When a Sr2BiIrO6(11-20) slab [R-3, #148] (top layer O, then O and O) is calculated with r2SCAN meta-GGA, the surface formation energy is 0.7 J m⁻². When a Ba3CoRu2O9(010) slab [Cmcm, #63] (top layer a half layer of Ba2Co2, then O, from the bulk band edges) is calculated with r2SCAN+U, the electron affinity χ is 2.8 eV. We ran HSE06 hybrid DFT on a PrY3S6(30-1) slab [P21/m, #11] (top layer S, then 2 S, from the bulk band edges) (remark: 4f levels left out) and found that its E_vac − E_VBM is 6.7 eV. When a N dopant on an O site (N_O) in PtP2O6 [Pmna, #53] (4g site at (0.25, 0.35, 0.25)) is calculated with r2SCAN with HSE06 band edges (remark: further charges may be stable), the acceptor ionization energy (0/1-) is 1.35 eV and the E_CBM - E(0/1-) is 3.04 eV. We ran r2SCAN with HSE06 band edges on a Be self-interstitial (Be_i) in HgBeS2 [I-42d, #122] and found that its number of singly occupied orbitals in the +2 charge state is 0.00, its number of singly occupied orbitals in the +1 charge state is 1 and its number of singly occupied orbitals in the 0 charge state is 0.00. We ran r2SCAN+U on a LiCoF4(11-1) slab [P21/c, #14] (top layer F, then LiCoF2, from the bulk band edges) and found that its E_vac − E_VBM is 9.8 eV. When a Cs2KMoF6(110) slab [Fm-3m, #225] (top layer 2 F, then Cs2KMoF2, from the bulk band edges) is calculated with HSE06 hybrid DFT, the electron affinity χ is 0.6 eV. When a RbGdTe4(100) slab [P4/nbm, #125] (top layer 2 Te, then RbGd, from the bulk band edges) is calculated with HSE06 hybrid DFT, the E_vac − E_VBM is 4.3 eV. When a Zr dopant on a Bi site (Zr_Bi) in Bi14O16(SeO4)5 [C2, #5] (4c position, (x, y, z) = (0.03, 0.0, 0.32), μi fixed by equilibrium with the crystal's decomposition products) is calculated with r2SCAN with HSE06 band edges, the ΔEf(q = +1) with the Fermi energy at the VBM is -0.67 eV, the ΔEf(q = 0) with the Fermi energy at the VBM is 1.88 eV and the ΔEf(q = -1) with the Fermi energy at the VBM is 3.42 eV. When a single S ↔ Se site swap in As2Se2S [C2/m, #12] (charge: 0) is calculated with r2SCAN+rVV10, the total energy change on exchanging the positions of two nearby atoms is -0.01 eV. We ran r2SCAN meta-GGA on a Li2NbF6(10-11) slab [P-31m, #162] (top layer F, then F and Li) and found that its F surface-atom displacement along the outward normal, referenced to the slab center is 0.01 angstrom. We ran r2SCAN meta-GGA on a dilute Al impurity in Ti4C3N [Pm-3m, #221] (remark: it replaces Ti; with a chemical potential of -2.0 eV for the replaced atom) and found that its enthalpy of solution from the pure element is 0.58 eV.